the t-ZrO2 (100)/cubic bismuth orthosilicate (110) interface was studied in r2SCAN+rVV10 with HSE06 band edges, where its band offset VBM(ZrO2) − VBM(Bi4Si3O12) equals -1.08 eV and its band offset CBM(ZrO2) − CBM(Bi4Si3O12) equals -0.221 eV.
Within r2SCAN+rVV10 with HSE06 band edges, orthorhombic calcium titanate (001) with a full-Heusler Co2FeAl (110) overlayer (remark: this method failed a lab check: a barrier's change between two metals on one substrate) is found to have an n-type SBH of 0.348 eV and a p-type SBH of 3.58 eV.
rhombohedral alumina (01-12) with a body-centered cubic tungsten (100) overlayer, fit 2 was studied in r2SCAN+rVV10 with HSE06 band edges (remark: this method failed a lab check: a barrier's change between two metals on one substrate), where its n-type SBH equals 3.37 eV and its p-type SBH equals 4.82 eV. In experiments on W on Al2O3, the Schottky barrier for electrons is 3.9 eV (film, STM hot-electron injection).
Within HSE06 with spin–orbit coupling, an In0.625Ga0.375As0.6875P0.3125/InP0.5As0.5 heterostructure (substrate: InP(001)) is found to have a band offset CBM(InAs0.5P0.5) − CBM(In0.625Ga0.375As0.6875P0.3125) of -0.00712 eV, a band offset VBM(In0.625Ga0.375As0.6875P0.3125) − VBM(InAs0.5P0.5) of 0.0316 eV, a computed bandgap of In0.625Ga0.375As0.6875P0.3125 of 0.810 eV and a computed bandgap of InP0.5As0.5 of 0.834 eV.
Within r2SCAN+rVV10, trigonal tantalum hemicarbide (01-11) on a chalcopyrite magnesium germanium arsenide (100) substrate is found to have a closest atomic contact across the interface of 2.15 Å and an interface dipole potential of 0.310 eV.
I41/a CaMoO4(001) on I-42d CuBS2(101) was studied in r2SCAN+rVV10, where its interface separation energy equals 0.601 J/m2, its closest atomic contact across the interface equals 1.94 Å and its interface dipole potential equals -0.359 eV.
Within r2SCAN+rVV10 with HSE06 band edges, the α-CaF2 (111)/titanium dioxide (110) [P4_2/mnm] interface is found to have a band offset VBM(CaF2) − VBM(TiO2) of -2.18 eV and a band offset CBM(CaF2) − CBM(TiO2) of 3.93 eV.
HfB in Cmcm was studied in r2SCAN meta-GGA, where its atomic volume equals 12.9 Å^3/atom.
Within r2SCAN+rVV10 with HSE06 band edges, the cubic cadmium fluoride (111)/cubic barium sulfide (100) interface is found to have a band offset VBM(CdF2) − VBM(BaS) of -3.14 eV and a band offset CBM(CdF2) − CBM(BaS) of -0.984 eV.
the barium/zinc sulfide (001) interface was studied in r2SCAN meta-GGA, where its interface energy per unit area equals -4.11 J/m2.
C2/m NbSb2(20-1) on P63mc AlN(11-20) was studied in r2SCAN+rVV10, where its closest atomic contact across the interface equals 2.23 Å and its interface dipole potential equals 0.720 eV.
the B1 magnesium oxide (100)/cubic barium oxide (100) interface was studied in r2SCAN+rVV10 with HSE06 band edges, where its band offset VBM(MgO) − VBM(BaO) equals -1.10 eV and its band offset CBM(MgO) − CBM(BaO) equals 2.37 eV.
Zr6Re6AlSi5 in P-62m was studied in r2SCAN meta-GGA, where its atomic volume equals 16.2 Å^3/atom.
Within r2SCAN+rVV10, face-centered cubic aluminum (111) on a monoclinic lanthanum oxyorthosilicate (100) substrate is found to have a closest atomic contact across the interface of 1.83 Å and an interface dipole potential of 2.32 eV.
rutile-type ruthenium dioxide (100) on a t-ZrO2 (100) substrate was studied in r2SCAN+rVV10, where its closest atomic contact across the interface equals 1.82 Å and its interface dipole potential equals 1.09 eV.
α-Ga (001) on a cubic carbon (111) substrate was studied in r2SCAN+rVV10, where its closest atomic contact across the interface equals 2.01 Å.